calcium titanium oxide in No. 167 was studied in r2SCAN meta-GGA, where its crystal density equals 4.03 g/cm^3, its decomposition energy ΔEd (compound minus competing phases) equals 14 meV/atom and its energy of cohesion equals 6.48 eV atom⁻¹. In experiments on CaTiO3 (Pnma), the density is 4.02 g/cm³ (ceramic, fired body).